DFT results

Formula	Space group	Case	Functional	Result
Zn$_2$PdPt$_5$	Pbam	neutral Zn antisite on the Pt site (ZnPt) (site 3 of 3), simulation box of 32 atoms	HSE03	density of states within about 0.4 eV of the Fermi level 0.621 states/eV per atom
Mo$_{10}$Ta(110) surface	C2/m	12.4 Å slab	r2SCAN meta-GGA	mean distance to the nearest neighbour 2.617 Å; distance between the film's outermost nuclei 11.58 Å; shortest distance between two atoms 2.479 Å